- GaAl4P4As (space group Cm), (010) surface, 5.9 Å film: DFT-LDA (remark: doubtful: it includes the strain energy of another functional's geometry) E_surf 1.1 J m-2
- LaTe2 (100) (space group Pma2), d_slab = 15.8 Å: BLYP (remark: doubtful: it includes the strain energy of another functional's geometry) E_surf 0.3 J m-2
- PbCoMn (11-20) (space group P6_3/mmc), d_slab = 6.7 Å: DFT (PBE) E_surf 0.9 J m-2
- GaTaC2 (space group R3m), (11-20) surface, 5.2 Å film: DFT (PBE) E_surf 2.0 J m-2
- Sn2Ni3Cu (001) (space group Immm), d_slab = 6.4 Å: DFT (PBE) E_surf 0.8 J m-2
- In2BAs3 (11-20) (space group P3m1), d_slab = 6.0 Å: MACE-MPA-0 (machine-learned potential) E_surf 0.1 J m-2
- ZrHfO4 (010) (space group Pc), d_slab = 10.1 Å: DFT (PBE) E_surf 1.7 J m-2
- chalcopyrite MgSiN2 (110) (space group I-42d), d_slab = 4.9 Å: DFT (PBEsol) E_surf 2.2 J m-2